Simulation summary

| Compound | Space group | Case | Method | Remark | Result |
|---|---|---|---|---|---|
| low-density non-crystalline InGaZnO₄ (mass density 5.53 g/cm³) | - | O atom (bonded to 3 In and 1 Zn; 3.72 Å from the defect) at interstitial H (charge -1; as a hydroxyl; nearest metals Ga at 2.3 Å, Zn at 2.6 Å, In at 2.8 Å, In at 2.8 Å and Zn at 2.9 Å) | HSE06 on r²SCAN geometries | such values missed their lab check; a learned potential made the glass; it may ionize in a larger cell; metals trap two of the electrons, and in HSE06 such forms are almost never as stable as charge +1; includes a lasting rearrangement of the glass | NQCC C_Q for ¹⁷O -2.39 MHz |
| reaction Ir(Me-amd)(CO)* → Ir(CO)* + Me-amd* on Si-terminated IrSi(011) (axes b < a < c) | - | Me-amd: N,N'-dimethylacetamidinate | r²SCAN+rVV10//rev-vdW-DF2 | the same calculation in rev-vdW-DF2 missed its lab check | activation energy from the adsorbed reactant 0.63 eV |
| fluorine-on-oxygen substitutional defect in amorphous indium-gallium-zinc oxide (In:Ga:Zn molar ratio of 4:1:1) | - | Fermi level at Ec, reference states 1/2 F₂ and 1/2 O₂, first shell of the O site before defect formation: Ga 1.98 Å, Zn 2.05 Å, In 2.11 Å, In 2.21 Å | HSE06 (relaxed in HSE06) | a learned potential made the glass; not checked against measurements; one site in one model; may include the glass's own relaxation | formation energy at charge +1 -1.05 eV; formation energy at charge -1 0.46 eV |
| rutile SnO₂ | - | Pt substituting for Sn, charge state q = 0 | r²SCAN | - | separation between the platinum atom and each of its 6 nearest oxygen atoms 2.03 Å; radial force constant kr between Pt and each of its 6 nearest O neighbours 10.9 eV/Å² |
| bare Cu(111) against SiOCH (modelled by methylated amorphous SiO₂ with 2.8 Si-CH₃ and 1.4 OH per nm²) | - | initial uptake of RuO4 after the inhibitor methanesulfonic acid (100 Pa; a full layer wherever it stays), under 10 Pa of precursor | transition-state theory on r²SCAN+rVV10 (no better than guessing on published processes) | this method missed its lab check on sticking probabilities; first steps on ideal surfaces, not a film's selectivity; one patch of a glass that a learned potential made; the slab may have a lower form; this approach missed its lab check on selectivity; uptake on Cu(111) is rough; uptake on SiOCH may be too low | log10 of the relative uptake rate on Cu(111) versus SiOCH at 150 °C 0.0; log10 of the relative uptake rate on Cu(111) versus SiOCH at 250 °C 0.2 |
| reaction (EtCp)* → cyclo[C(CHCH3)CHCHCHCH]* + H* on Si-terminated NiSi2(111) | - | - | rev-vdW-DF2 | not checked against measurements | reaction energy with each species adsorbed separately -0.36 eV |
| gaseous Ni(Me-amd)2 | - | Me-amd: N,N'-dimethylacetamidinate | PBE0-D3(BJ) | - | μ 0.01 D; E_HOMO -4.96 eV; theoretical HOMO-LUMO gap 4.73 eV; ZPVE 689.1 kJ/mol; standard molar entropy at 298 K 563 J/(mol K) |
| the reaction CH2CHCH2* → CH2CHCH* + H* on Al/Rh-terminated RhAl(110) | - | - | RPBE//rev-vdW-DF2 | - | activation energy from the adsorbed reactant 1.18 eV |
| PdAl | P2₁3, No. 198 | V_PdV_Al | r²SCAN | not checked against measurements | migration volume -1.5 Å³; Vineyard attempt frequency 20 THz; magnitude of the unstable-mode frequency at the saddle point 2.3 THz |
| a-Si₃N₄ surface bearing 4.3 NH₂ groups and 4.3 NH groups per nm² | - | MoCl5 adsorbed on a full inhibitor layer of CF3C2H4SH (bound by CF3C2H4SH + NH2* → C3H4SF3* + NH3; 3.4 per nm²), 1.16 nm² slab cell, gas phase at 10 Pa | transition-state theory on rev-vdW-DF2//r²SCAN+rVV10 | not checked against measurements; one patch of a glass that a learned potential made; the slab has a lower form; with estimated vibrations | log10 of the equilibrium fractional coverage by the intact molecule at 400 °C, ignoring reactions -9.7 |
| scission of the In-N bond in [In(OH)₃-NH₂]⁻ (a model cluster for InN in alkaline media) by HF₂⁻ in aqueous solution | - | 3 additional explicit water molecules, 1 M etchant, pathway in which the metal first binds the incoming group | ωB97M-V/C-PCM//B3LYP-D4 | this method missed its lab check; continuum solvation is poor at so high a charge; includes the metal's uptake of water; the metal may hold too few waters | Gibbs energy change ΔG for forming the prereaction complex from the separated reactants at 25 °C -41.4 kJ/mol; first transition-state free energy referenced to the reactants at infinite separation (indium–fluorine bond formation, 25 °C) -19.4 kJ/mol; ΔG for forming the first intermediate, with the bond unbroken and a new non-water ligand on the metal, from the separate reactants at 25 °C -57.8 kJ/mol; Gibbs free energy of TS2 (In–F bond formation) relative to the separated reactants at 25 °C -49.8 kJ/mol; second-intermediate free energy referenced to the free reactants (bond not yet broken, entering group other than water bonded to the metal, 25 °C) -71.0 kJ/mol; Gibbs free energy change from the isolated reactants to transition state 3 (indium–nitrogen bond scission) at 25 °C -44.6 kJ/mol |
| a free-standing (001) film of 2 cation layers cut from brookite (Pbca) TiO2 | - | indexed on a 9.2 × 5.4 × 5.1 Å cell, bare | one-shot HSE06 on r²SCAN+rVV10 orbitals and geometries | not checked against measurements; the film left that phase as it relaxed, and what it became depends on the search; these methods wrongly put other TiO2 phases below rutile | energy relative to bulk rutile (P42/mnm) 338.8 meV per cation |
| ring-opening reaction of cyclo[CCHCHCHCH]* to adsorbed CHCHCHCHC over Co(0001) | - | - | RPBE//rev-vdW-DF2 | - | activation energy from the adsorbed reactant 0.49 eV |
| a shorted capacitor of polar (Pca21) Hf0.5Zr0.5O2 (001) between W(001) electrodes | - | 8 cation planes thick, ordered alloy, bcc W strained to fit the film, abrupt single-domain model, polarization counted from cubic fluorite, planes counted from the interface that the polarization points away from | r²SCAN+rVV10 | not checked against measurements; the electrode is strained by up to 5.2% | polar cation–anion offset (out of plane, cation plane no. 2) 0.30 Å; polar cation–anion offset (out of plane, cation plane no. 3) 0.31 Å; polar cation–anion offset (out of plane, cation plane no. 4) 0.30 Å; polar cation–anion offset (out of plane, cation plane no. 5) 0.31 Å; polar cation–anion offset (out of plane, cation plane no. 6) 0.31 Å; polar cation–anion offset (out of plane, cation plane no. 7) 0.32 Å |
| Ru(CO)₃···SiH₂Cl₂ precursor complex on the gas-phase oxidative-addition pathway to Ru(SiH₂Cl)Cl(CO)₃ | - | S = 0 | PW6B95-D3(BJ)//ωB97X-D3(BJ) | not checked against measurements | relative enthalpy at 298 K (vs. separated reactants) -66.8 kJ/mol |
| gas-phase reaction LuH3 → LuH2 + H | - | - | a collision-limit estimate on CCSD(T)//PBE0-D3(BJ) | not checked against measurements | upper limit of log10 k∞ (k∞ in s⁻¹) at 200 °C -17.4; upper limit of log10 k∞ (k∞ in s⁻¹) at 300 °C -11.6; upper limit of log10 k∞ (k∞ in s⁻¹) at 400 °C -7.5 |
| gaseous AgI | - | name: silver monoiodide | r²SCAN-D4//ωB97X-D3(BJ) | includes a large, rough spin-orbit shift | VIE 8.72 eV |
| amorphous oxide of Ga and Zn in the atomic ratio 2:1 | - | O atom (bonded to 1 Ga and 2 Zn; 3.89 Å from the defect) at interstitial H (charge +1; as a hydroxyl; nearest metals Ga at 2.4 Å, Zn at 2.5 Å, Ga at 2.7 Å, Ga at 2.8 Å and Zn at 2.8 Å) | HSE06 on r²SCAN geometries | such values missed their lab check; a learned potential made the glass; the sign means little, as η is near 1 | NQCC C_Q for ¹⁷O -4.56 MHz |
| Sn-doped m-ZrO₂ (P21/c), 18.8 cat% Sn | - | zero stress, one Zr₂₆Sn₆O₆₄ special quasirandom structure (SQS) | HSE06 on r²SCAN+rVV10 geometries | not checked against measurements | ΔE relative to the polar Pca2_1 phase -51.6 meV per formula unit |
| pseudomorphic Nb on W(100) | - | 3 monolayers | r²SCAN+rVV10 | the slab's magnetism may be an artefact | workfunction 4.02 eV; nearest-neighbor distance from the first layer to substrate W 2.80 Å; mean Bader charge per first-layer atom 0.43 e; absolute Hirshfeld spin moment per atom of the top layer 0.01 μ_B; εd − EF (top layer) 0.64 eV |
| SiCl4 adsorbed on α-cristobalite SiO2(101) with 4.9 F per nm² | - | coverage 0.61 per nm², intact | r²SCAN+rVV10 | - | E_def(surface) 0.00 eV; E(adsorbate in adsorbed geometry) − E(relaxed free adsorbate) 0.00 eV; adsorbate-surface interaction energy E_int at the adsorbed geometry -0.37 eV; non-local van der Waals contribution to the adsorption energy -0.25 eV; adsorption-induced change in zero-point energy 0.01 eV; highest harmonic vibrational frequency of the adsorbate 617 cm-1 |
| isolated Lu⁰–Tl⁰ atom pair | - | lowest state found, referenced to the free atoms | scalar-relativistic PBE0 | not checked against measurements; lacks spin-orbit coupling, which matters here | pair potential V(r) at r = 2 Å 5.048 eV; pair potential V(r) at r = 2.2 Å 1.471 eV; pair potential V(r) at r = 2.4 Å -0.300 eV; pair potential V(r) at r = 2.6 Å -1.111 eV |
| GeH₄ adsorbed on F-terminated Si(100)-(2×1) with one F per dimer atom | - | undissociated, 0.85 molecules/nm² | r²SCAN+rVV10 | - | minimum non-bonding separation of adsorbate Ge from surface F 3.11 Å; largest change in Ge–H bond distance upon adsorption 0.018 Å |
| clean Ta(110) | - | surface Ta atom (bonded to H and 10 Ta; level with the adsorbate-free surface's top heavy atom; one of 2 alike) beside reacted H2O (split into OH (on Ta) and H (on Ta)), coverage 0.81 × 10¹⁴ cm⁻² | r²SCAN+rVV10 | other products may be lower | length of the Ta–H bond 2.04 Å; smallest bond length d(Ta–Ta) 2.78 Å; largest bonded Ta–Ta distance 3.33 Å |
| chromium interstitial embedded in the layer of an unsupported 2H-WSe₂ monolayer | - | - | rev-vdW-DF2 | the same atoms are lower as another defect; not checked against measurements | E_f(q = 0), μ_Cr = μ(bcc Cr) 3.91 eV |
| a free-standing (100) film of 12 cation layers cut from tetragonal (P42/nmc) ZrO2 | - | indexed on a 3.6 × 3.6 × 5.2 Å cell, bare | LDA on r²SCAN+rVV10 geometries | not checked against measurements | E_surf (mean of both faces) 1.5 J m⁻²; excess energy over the monoclinic bulk crystal (space group P21/c) 352.8 meV per cation; polymorph energy of the bulk from which the slab was cut, measured from the monoclinic (P21/c) bulk 54.7 meV per cation; abs. face-to-face vacuum-level offset 0.01 eV |
| δ-ZnCl₂(100) surface | - | reaction Zn(OCH3)* + Cl* → Zn vacancy + ZnCl(OCH3)(g) at a top Zn atom (originally bonded to 4 Cl), in-plane supercell area: 1.82 nm2 | ωB97M-V//r²SCAN+rVV10 | not checked against measurements | desorption energy (E_des) of the etch product 3.02 eV |
| Nb(110) substrate with a pseudomorphic Pt coating | - | - | RPBE | the same calculation in r2SCAN+rVV10 missed its lab check on wetting | film growth energy per atom for ML 1 with unstrained bulk metal as the reference (negative sign = wetting) -1.15 eV; energy per atom to add ML 2, referenced to strain-free bulk metal 0.36 eV; energy per atom to add ML 3, referenced to strain-free bulk metal 0.18 eV; areal energy cost of depositing the first monolayer from the bulk metal (negative if favorable) -2.35 J m⁻²; Eb per atom at 1 ML vs. free atoms (positive = bound) 5.98 eV; ΔE_bury per atom (first ML beneath one substrate layer) 0.55 eV |
| Ta(NH₂)* + HCl* formation from Ta(HCl)(NH₂)* on the (10-11) plane of ε-TaN with a terminating N layer | - | - | rev-vdW-DF2 | freeing the products takes more than this barrier; the barrier may be far too high, as the path may not begin at the reactant's lowest pose; a reactant or product has no intact minimum; further bonds break past the saddle | Ta-Cl separation at the saddle point for the dissociating bond 2.81 Å; absolute value of the transition-state imaginary frequency, frozen slab 23 cm-1; transition-state net Bader charge of the adsorbate -0.07 e; zero-point energy correction to the forward activation energy -0.03 eV |
| gas-phase reaction Bi(NEt2)3 + NH3 → Bi(NH2)(NEt2)2 + HNEt2 | - | - | ωB97M-V//PBE0-D3(BJ) | not checked against measurements; the barrier from the reactants' complex may be much higher | single-step enthalpy barrier at 298 K from separated reactants 57.9 kJ/mol; Gibbs free energy of activation at 298 K and 1 bar (one step, relative to separated reactants) 106 kJ/mol; Gibbs free energy of activation at 500 K and 1 bar (one step, relative to separated reactants) 139 kJ/mol; Gibbs free energy of activation at 700 K and 1 bar (one step, relative to separated reactants) 170 kJ/mol |
| homogeneous gas reaction in which ZnCl₂ and SiH₂Cl₂ swap ligands to yield ZnHCl and SiHCl₃ | - | - | ωB97X-D3(BJ) | - | length of the newly formed Zn–H bond in the first product 1.52 Å; Mayer bond order of the first product's new zinc–hydrogen bond 0.96; Hirshfeld charge q(Zn) in the first product 0.45 e; d(Si–Cl) of the new bond in the second product 2.03 Å; second-product Mayer bond order for the newly created Si–Cl bond 1.22; Hirshfeld atomic charge of Si in the second reaction product 0.35 e |
| Mn substituting for Si at the Σ11 (113)[1-10] symmetric tilt grain boundary in fluorite CoSi2 | - | one solute atom per 0.94 nm² | RPBE | not checked against measurements; the fracture surfaces are metastable | free-surface minus interface segregation energy per solute atom (Rice-Wang, negative = embrittling), with the most stable site on either fracture surface -0.81 eV |